DFT results

Within r²SCAN on HSE06 geometries, N on O's site next to W on In's site in InGaZnO4 [P2/m] (Ga and Zn ordered in rows, charge +1, spin 1/2, on the In site with 6 O at a mean 2.19 Å and the O site with 1 Ga and 3 In at a mean 2.15 Å, about Cs symmetry, nucleus: O with 1 W at 2.02 Å, 1 Zn at 2.04 Å and 2 In at 2.22 to 2.23 Å, 2.02 Å from the atom with the most spin, mean of 2 alike) (remark: sensitive to the k-mesh; the sign means little, as η is near 1) is found to have a ¹⁷O NQCC of -1.08 MHz.

A scandium–hydrogen defect pair (Sc_Zr–H_i) in monoclinic zirconium(IV) oxide [P21/c, monoclinic] (charge -1, spin 1/2, about C1 symmetry, nucleus: Sc with 7 O at 2.09 to 2.23 Å and 1 H at 2.27 Å, part of the defect, 4.18 Å from the atom with the most spin) was studied in r²SCAN on HSE06 geometries (remark: this charge is never the stable one), where its N↑ − N↓ in the atom's Voronoi cell equals 0.007 electrons.